DFT results

At the revPBE level, RuCoNi$_2$Al$_4$ (R-3m, #166) ((0001) in-plane biaxial strain of +1.6%) shows a net spin moment of 0.16 μB per atom. According to r²SCAN, Ba$_2$SrV$_6$O$_{15}$ (C2, #5) has a net spin moment of 0.00 μB per atom. At the r²SCAN level, Fe7Co4Ni3 (P4/mmm) shows a net spin moment of 2.16 μB per atom. At the PW91 level, ZrMoTi$_2$O$_8$ (C222, #21) shows a net spin moment of 0.16 μB per atom.